Calculated properties

With r2SCAN+rVV10, we obtain for AlI3Cl6 (space group #15) a hole polaron level depth (ε_pol − E_VBM) of 0.55 eV and a hole self-trapping energy of 0.183 eV.

With r2SCAN, we obtain for a (11-1)-oriented surface of Ti2Ca5N6 (space group #15) an ionization potential (IP) of 2.97 eV.

Calculations on CrBi7Si8O28 (space group #1) with r2SCAN yield an E_f of -2.29 eV per atom.

Calculations on a (110)-oriented surface of FeBi17Y6O36 (space group #1) with r2SCAN (remark: may be polar) yield a specific surface energy of 0.49 J/m^2.

With band alignment (HSE06, as a correction to r2SCAN+rVV10), we obtain for a (11-20)-oriented surface of Cr2PbK2O8 (space group #166) (against: GaAs) (remark: the crystal distorts in a learned potential) a conduction-band discontinuity ΔEC with respect to GaAs (HSE06 hybrid functional) of -0.53 eV, an Ev(GaAs) − Ev at the HSE06 level of 2.71 eV and a HSE06 min(CBO, VBO) vs. GaAs of -0.53 eV.

With RPBE, we obtain for a (110)-oriented surface of Ni5Ce2B4 (space group #12) (spin-restricted) a WF of 3.39 eV.

Calculations on Sr16Al24CO48Se3 (space group F-43m) with r2SCAN yield an average volume per atom of 17.4 Å^3/atom.

Calculations on CsCrV2O7 (space group P2/c) with r2SCAN+rVV10 (remark: the magnetic order is undecided) yield a magnetic moment of 0.27 μ_B/atom.

With r2SCAN, we obtain for a (100)-oriented surface of PbBe2GeP4 (space group #82) a specific surface energy of 0.89 J/m^2.

With DD-RSH-CAM with spin-orbit coupling, we obtain for HgAg2GeSe2S2 (space group #5) a calculated band gap of 1.28 eV.

With r2SCAN, we obtain for chlorine at an interstitial site (Cl_i) in Ga3Zn3Sc2 (space group #47) (remark: with one Zn atom pushed out of its site, with the framework broken) a binding energy of an extra chlorine atom to the host lattice of 0.86 eV.

With r2SCAN, we obtain for CaO2 (calcium peroxide) (space group #139) an equilibrium crystal shape (ECS) elongation of 1, an ECS flatness of 3.25, a dominant facet family's share of the equilibrium crystal shape (ECS) area of 57 %, a mean specific surface energy of the Wulff polyhedron of 0.40 J/m^2, an energy of formation for a particle 5 nanometres in size of -2.031 eV per atom and a sphericity of the Wulff shape of 0.72.